CaThNb2O8 in C2 by an independent-particle absorption spectrum (r2SCAN, shifted to HSE06's gap) => high-frequency dielectric constant ε∞ in the independent-particle approximation 4.35, Δn(ω→0) in the IPA 0.095, independent-particle refractive index in the long-wavelength limit 2.09, Δn at 589 nm (for hν < direct Eg) 0.104, sub-direct-gap refractive index n(589 nm) 2.13, spread of the absorption onset energy E_onset between polarisations 0.11 eV